Computed values

1. Al5P3Bi2 (R3m), in the unit cell of Al5P3Sb2: r2SCAN meta-GGA wavenumber of the lowest-lying optical phonon at the Brillouin zone centre (negative if imaginary) 27.35 1/cm
2. Sc4BiAs2Te (Cmmm): HSE06 hybrid DFT formation enthalpy -1.27 eV per atom
3. Pt3S2 (R32): HSE06 hybrid DFT (remark: without LO-TO splitting) ω_max(Γ) 300 1/cm
4. Li3SO4F (P-43m): r2SCAN meta-GGA conduction-band effective mass 0.68 m0
5. Mg2Pd3Sb (P-3m1), (0001) in-plane biaxial strain of -1.2%: HSEsol mean density of states in a window of roughly ±0.2 eV centred on E_F 0.289 states/eV per atom, strain-induced change in total energy 3.423 meV atom⁻¹, avg. in-plane stress (+ = tension) -2.971 GPa
6. Rh3NiGa2 (P-3m1): HSE06 hybrid DFT wavenumber of the lowest-lying optical phonon at the Brillouin zone centre (negative if imaginary) 149.7 1/cm
7. Ca3SeC3 (P-6m2), -1.5% uniaxial strain along [0001]: HSE06 hybrid DFT mean transverse normal strain 0.174 %
8. Lu2OSeF2 (R-3m): r2SCAN meta-GGA unit-cell parameter a 3.832 Å, unit cell dimension c 41.75 Å, ρ 9.063 g/cm³, avg. NN distance r_NN 2.333 Å